rock-salt HoN, absolute temperature 600 K by DFT-r2SCAN => percentage ratio of third-order to harmonic forces under classical thermal sampling 16, 4ph percentage of the scattering rate of heat-carrying modes 21, off-diagonal contribution to lattice thermal conductivity in percent 2